Q: What does vdW-DF-cx give for Fe2Bi2O7 (C2/m)?
A: The largest atomic spin magnetic moment is 2.452 Bohr magnetons.

Q: What does HSE06 give for Ba$_3$NiO$_4$ (R$\bar{3}$c)?
A: The largest atomic spin magnetic moment is 1.516 Bohr magnetons.

Task: estimate the PBEsol result for CuSnF6 (P-1) (-1.5% uniaxial strain along [010]).
Answer: largest atomic spin magnetic moment 0.753 Bohr magnetons, E$_{strain}$ 0.225 meV/atom and uniaxial stress (tension positive) -0.355 GPa

Task: estimate the HSE06 result for FeO$_2$ (P4$_2$nm) (uniaxial strain ∥ [100]: -0.8%).
Answer: largest atomic spin magnetic moment 1.876 Bohr magnetons